Computed values

Crystal	Symmetry	System	Theory	d_max from Os to its first coordination shell [Å]	Mean transverse normal strain [%]
triclinic OsRuZr8	No. 2	-1.6% axial strain in the [001] direction	DFT-r2SCAN	2.823	0.471